| Crystal | Case | Functional | Remark | Result |
|---|---|---|---|---|
| clean Ge(100)-p(2×2) surface with asymmetric dimers | Ti atom (in Cl3Ti; bonded to 3 Cl, and to 2 Ge of the surface) of the adsorbed product of the step TiCl4 → TiCl3* + Cl*, coverage 0.78 per nm² | HSE06 ΔSCF on r²SCAN+rVV10 geometries | not checked against measurements; the product may have lower forms; less sure, as electrons probably drifted into a level that the hole pulls down; less sure for a transition metal in a compound | ΔEB(Ti 2p3/2) relative to Ti bound to 4 Cl in TiCl₄(g) -4.57 eV |
| amorphous In-Zn oxide (In:Zn = 1:2) | Zn atom (bonded to 3 O; to 4 O without the defect; 1.66 Å from the defect) at an O vacancy with one H 2.6 Å away (charge -1; as H on metal; the missing O was bonded to 2 In and 1 Zn; the metals nearest to the vacant site are Zn at 1.7 Å, In at 1.7 Å, In at 1.9 Å, In at 3.2 Å and Zn at 3.7 Å) | r2SCAN | not checked against measurements; a learned potential made the glass; metals trap two of the electrons, and in HSE06 such forms are almost never as stable as charge +1; without the cell's charged background, about 0.2 eV higher per unit of positive charge; with the core hole its sign may differ | initial-state Zn 1s core-level shift (CLS) from the mean Zn binding energy in the defect-free film 0.81 eV; initial-state Zn 1s core-level binding energy shift relative to the same atom in the defect-free structure 1.25 eV |
| added Ag atom in a-SiBCN (8% H) | charge +1, mean over cells | r2SCAN | the glass is a bond-switching model; the guest binds to a flaw of the glass in some cells | Bader net charge qB of Ag at the initial site of the migration path 0.50 e; total magnetic moment in the initial state of migration 0.0 μB; closest-atom distance from Ag at the starting site for migration 2.24 angstrom; E_strain(IS) of the amorphous host, migration -0.33 eV |
| anatase-phase TiO₂ in which 1 Sc and 1 Sb replace Ti atoms in a cell of 16 formula units | lowest arrangement found, stress-free | r²SCAN+rVV10 | this method missed its lab check; these methods wrongly put other TiO2 phases below rutile | energy difference ΔE relative to the rutile structure 20.3 meV per formula unit |